Computed values

rev-vdW-DF2 predicts that Ti(CH$_3$CH(CH$_3$)O)4 on Si/Ti-terminated Ti$_5$Si$_3$(0001) has a shortest adsorbate-surface Ti-Ti bond length of 2.94 Å, a shortest O–Ti bond length between adsorbate and surface of 2.01 Å, a largest C-C bond length inside the adsorbate of 1.53 Å, a longest intra-adsorbate Ti-O bond length of 1.95 Å and a longest intra-adsorbate C-O bond length of 1.47 Å.